Simulation summary

BAlPSb (I2₁2₁2₁, No. 24)
functional: r²SCAN
volume: 19.2 Å³/atom

NbSnPtSe₆ (R3, No. 146)
functional: optB88-vdW
volume: 25.4 Å³/atom